At the HSE06 hybrid DFT level, the nitrogen-vacancy pair (NO–VO) in wurtzite beryllia in P6_3mc (ground-state configuration along the migration path) (remark: a rival form or path lies close; not checked against measurements) shows a defect relaxation volume in charge state -1 at EF = E_VBM of 1.1 Å^3 and a V_rel (q = -1, EF = CBM) of -6.9 Å^3. At the harmonic transition-state theory on rev-vdW-DF2 level, the decomposition of surface-bound N2O to surface-bound NO and N on Rh(111) with 3.0 coadsorbed CH2CHCH2 per nm² (in-plane cell area 1.01 nm²) (remark: this method missed its lab check on clean surfaces' barriers) shows a log10 of the rate constant of the forward reaction in s⁻¹ at 200 °C of 10.3, a log10 of the rate constant of the forward reaction in s⁻¹ at 300 °C of 10.7, a log10 of the rate constant of the forward reaction in s⁻¹ at 400 °C of 10.9, a log10 of the reverse rate constant in s⁻¹ at 300 °C, per site at unit coverages of -4.6 and a common logarithm of the reaction probability per surface collision from the gas phase at 300 °C, layer blocking not included of -0.1. At the r²SCAN+rVV10 level, a C atom (bonded to H and 2 C; one of 5 alike) of intact adsorbed aniline on bare, unpassivated amorphous Al2O3 (coverage = 0.90/nm2) (remark: one small patch, and a learned potential made the glass) shows a bonded C–H distance of 1.08 Å, a d_C-C of 1.39 Å and a perpendicular height above the outermost heavy atom of the adsorbate-free substrate of 2.0 Å. According to ωB97X-D3(BJ), the gas-phase reaction between YCl3 and SiCl3 yielding YCl2 and SiCl4 by abstraction has a q_Y (Hirshfeld, product 1) of 0.60 e, a distance between the newly bonded Si and Cl atoms in the second product of 2.02 Å, a Si–Cl Mayer bond order in the second product (new bond) of 1.25 and a q(Si) (Hirshfeld, second product) of 0.34 e. According to r²SCAN+rVV10, the band of the skeletal bend at B bonded to two F and Mo (the lower in wavenumber of 2 such; one mode per cell) at the reacting site before the step F* + BF2* → BF3 (earlier: BF3 dissociates at its bond to F) on clean (110) surface of molybdenum (in-plane cell area of 1.1 nm²) (remark: not checked against measurements) has an integrated IR absorption intensity per cell, polarised along the surface normal of 0.2 km/mol. At the r²SCAN+rVV10 level, a gain peak (mostly the umbrella of CH3 bonded to Si; the lower in wavenumber of 2 such) in the infrared difference spectrum (after less before, reacting groups only, field normal to the surface, 20 cm-1 line width) of the step O-H* + SiMe3(NMe2) → O-SiMe3* + HNMe2 on hydroxylated bixbyite Y2O3(111), with 3.1 bridging OH per nm² (1.9 nm² cell) (remark: not checked against measurements; the product may have lower forms) shows an increase in infrared intensity per cell (equivalent single line of the same height) of 13 km/mol. According to r2SCAN meta-GGA, an In atom (bonded to 5 O; 3.82 Å from the defect) at interstitial H (charge -1; as H on metal; nearest metals Zn at 1.6 Å, In at 2.3 Å, In at 2.6 Å, Zn at 3.7 Å and Ga at 3.7 Å) in amorphous In-Ga-Zn oxide (In:Ga:Zn = 3:1:1) (remark: not checked against measurements; a learned potential made the glass; usually not the lowest form at this charge; includes a lasting rearrangement of the glass; without the cell's charged background, about 0.2 eV higher per unit of positive charge; with the core hole its sign may differ) has an initial-state chemical shift of the In 1s binding energy from its mean in the defect-free film of -0.10 eV and an initial-state In 1s core-level binding energy shift relative to the same atom in the defect-free structure of -0.02 eV. According to r²SCAN+rVV10, the ligand transfer F* + AlCl(CH3)2 → Cl* + AlF(CH3)2, which hands Cl to a top Al atom (originally bonded to 5 F; already with 2 Cl in place of as many F) on α-AlF3(01-12) at its fivefold site (1.92 nm² cell) has a ZPE correction to the adsorption energy before reaction of 0.06 eV. According to ωB97M-V/SMD//B3LYP-D4, the transition state in the aqueous cleavage of the Ti-N bond of TiF3-NH2 (a cluster model of the oxidised surface of a nitride of Ti) by OH⁻ (3 further explicit waters, etchant at 1 mol/L, hydrolysis; at this point: Ti-N breaks) has a bond order (Wiberg) of the Ti–N linkage to the departing fragment of 0.07, an IAO net charge q(Ti) of the central atom of 1.48 e and an IAO atomic charge on the departing N atom of -0.85 e. According to binary-encounter-Bethe (BEB) theory on G0W0 levels//ωB97X-D3(BJ), gaseous AlMe2(OSiMe3) (name: dimethyl(trimethylsiloxo)aluminium) (remark: not checked against measurements) has a Maxwellian EII rate coefficient at kT_e = 2 eV of 4.7e-16 m³/s, a Maxwellian EII rate coefficient at kT_e = 3 eV of 4.3e-15 m³/s, a Maxwellian EII rate coefficient at kT_e = 5 eV of 3.1e-14 m³/s and a Maxwellian EII rate coefficient at kT_e = 10 eV of 1.7e-13 m³/s. At the r²SCAN+rVV10 level, the reaction La-O + H2 → La-H + H-O of one molecule with one La-O bond in a-LaAlO3 (at one 2.79 Å bond picked for a low transition state, with the attacked La bonded to 6 O, and the leaving O to 4 La at angles of 87°, 127° and 130° to the bond, with the molecule beside it, before it reacts) (remark: a learned potential made the glass) shows an interatomic distance from the attacked La center to the leaving-group O of 2.83 Å, an interatomic distance from the attacked La center to the attacking H of the reacting molecule of 3.73 Å, a r(attacking H···transferred H) of 0.75 Å and a d(O_leaving–H_transferred) of 2.42 Å. According to r2SCAN meta-GGA, an O atom (bonded to 2 In and 2 Zn; 3.35 Å from the defect) at an O vacancy (charge 0; the missing O was bonded to 2 In and 2 Zn; nearest metals Zn at 1.7 Å, In at 2.1 Å, In at 2.1 Å, Zn at 2.7 Å and Zn at 3.3 Å) in In-Zn-O in the amorphous phase (In:Zn at. ratio 1:2) (remark: such values missed their lab check; a learned potential made the glass; it may ionize in a larger cell) has a nuclear quadrupole coupling constant C_Q of ¹⁷O of -1.37 MHz and an asymmetry parameter of the nuclear quadrupole interaction of 0.72. According to rev-vdW-DF2, the elementary step *Hf(NH3)Cl2 → *Hf(HCl)(NH2)Cl on the Hf/N-terminated (100) surface of HfN (remark: this method missed its lab check; only an estimate, as no saddle converged) has a forward activation barrier from the adsorbed reactant of 1.62 eV. At the RPBE ΔSCF on r²SCAN+rVV10 geometries level, an O atom (in C12H9Co2O6; bonded to C, and to Ru of the surface; O-C 1.28 Å, O-surface Ru 2.11 Å) of reacted dicobalt hexacarbonyl tert-butylacetylene (split into C12H9Co2O6 (on O and Ru) and H (on Ru)) on Ru(0001) with a quarter monolayer of atomic oxygen adsorbed at hcp hollows in a (2×2) arrangement (coverage = 0.57/nm2) (remark: not checked against measurements; other products may be lower) shows a ΔEB(O 1s) + Φ(adsorbate-free surface), relative to gaseous Co2(CO)6(HC≡CtBu), O bonded to C of -3.74 eV. According to r²SCAN-D4/SMD//B3LYP-D4, the oxidation reaction of SiH(OH)2-GeH3 (cluster representation of SiGe) at its Si–Ge bond with the aqueous H2O2/F⁻ system (stepwise oxidation by 1 molar preassociated etchant with 3 added explicit waters) (remark: this method missed its lab check; in ωB97M-V/SMD it lies below a neighboring minimum, so is no barrier from that side) has a Gibbs energy of the Si–Ge cleavage transition state (TS2) at 25 °C measured from the reactants at infinite separation of 17.2 kJ mol⁻¹. At the DFT (PBEsol) level, phosphorus interfacial diffusion at the coincidence-lattice interface of Rh(111) against Si3N4(0001) in its β phase (near-coincidence 25:3 cell, rotated through 30°, Si3N4 layer under 2% and 2% in-plane strain) (remark: the same calculation in r2SCAN missed its lab check; an idealized interface) shows a diffusion activation energy along [-101], including any defect formation of 2.13 eV, a diffusion activation energy along [1-21], including any defect formation of 2.13 eV, a change in diffusion activation energy from bulk to boundary (direction of lowest activation energy) of -0.39 eV and a Qgb,min − Q_bulk + E_seg of -2.18 eV. At the RPBE//r²SCAN+rVV10 level, the etch step (*Si)3CH + F(g) → (*Si)3C• + HF(g) (F• taking H) on monolayer-H-covered 4H-SiC(000-1), one H per top-layer C atom (surface area of 0.98 nm² per cell) (remark: not checked against measurements; on the hexagonally stacked one of this polytype's two terraces; the gas has taken charge in one state, which semilocal DFT tends to put too low) shows an adsorption energy of the reactant in the initial state, negative when bound of -1.65 eV. At the rev-vdW-DF2//r²SCAN+rVV10 level, the etch step H2O2(g) → H2O (near the surface, with no covalent bond to it) + O (on the site's neighbour Si and a further Si), with the surface's Si-Si parted (the first reaction of H2O2 near the Si-Si back bond of (*Si)2(*SiH)SiH; biaxially strained by +2%) on Si(100)-(2×1), with one H on each dimer atom (1.23 nm² cell) (remark: not checked against measurements) shows an energy of adsorption before reaction (negative = favourable) of -0.30 eV and a reaction energy from separated reactants to product of -4.82 eV. At the r²SCAN with HSE06 band edges level, Fe on Hf's site in HfO2 in Pca21 (with the pure elements as reservoirs) (remark: not checked against measurements) shows a formation energy (EF = Eg/2) of 6.84 eV and a most stable charge state with the Fermi level at midgap of -1 e. According to harmonic transition-state theory on rev-vdW-DF2, the reaction SiH4* → SiH3* + H* on Si-terminated tetragonal WSi2(112) precovered with 4.0 N(CH3)2 per nm² (1.24 nm² cell) (remark: this method missed its lab check on clean surfaces' barriers) has a log10 of the rate constant of the forward reaction in s⁻¹ at 200 °C of 3.4, a log10 of the rate constant of the forward reaction in s⁻¹ at 300 °C of 4.6, a log10 of the rate constant of the forward reaction in s⁻¹ at 400 °C of 5.5, a log10 of the reverse rate constant in s⁻¹ at 300 °C, per site at unit coverages of 1.0 and a common logarithm of the reaction probability per surface collision from the gas phase at 300 °C, layer blocking not included of -7.3. At the HISS level, the copper-vacancy pair (CuZn–VZn) in zincite (zinc(II) oxide) (spin-polarized, total moment 3 μB at charge state 0 and 2 μB at charge state -1) (remark: such values missed their lab check) shows an Eem for electron capture at q = 0 (vertical, if radiative) of 1.11 eV, an optical ionization energy (vertical) for electron detrapping from charge -1 of 3.11 eV, a vertical emission energy for radiative hole capture at charge state -1 of 0.35 eV and an E_opt (vertical), hole photoionization to the valence band from charge 0 of 2.35 eV. At the PBE0-D3(BJ)//ωB97X-D3(BJ) level, gaseous MgPhCl (name: chloro(phenyl)magnesium) (remark: not checked against measurements) shows a vertical ionisation energy (VIE) of 9.04 eV, an adiabatic IP (cation undergoes rearrangement) of 8.19 eV, an E(neutral) − E(anion) with both at the neutral equilibrium geometry of 0.22 eV, an adiabatic electron affinity Eea of 0.89 eV and an anion VDE of 1.56 eV. At the PBEsol on HSE06 geometries level, the fluorine-yttrium pair (FO–YGe) in α-quartz germanium oxide in P3_121 (charge +1, spin 1/2, about C1 symmetry, nucleus: Ge with 4 O at 1.71 to 1.77 Å, 4.03 Å from the atom with the most spin) shows a ⁷³Ge NQCC (eQV_zz/h) of 25.4 MHz and a ∫(ρ↑ − ρ↓) dV over the atom's Voronoi cell of 0.000 electrons. At the r²SCAN molecular dynamics level, the N PKA in trisilicon tetranitride (Si3N4) (β-Si3N4 structure, on a threefold axis, 3-fold coordinated by Si, 182-atom supercell at 0 K, PKA direction about 3° off a bond axis, pointing toward that neighbour, 3° from the nearest bond direction, 87° from the c axis, impact parameter 0.1 Å with the Si atom 1.7 Å ahead, single trajectory at a PKA energy of 51.4 eV) shows a final N_int + N_off-site + N_antisite of 2, a number of atoms that replaced another atom of the same element of 0.00 and a final PKA distance d_final from its starting site of 1.4 Å.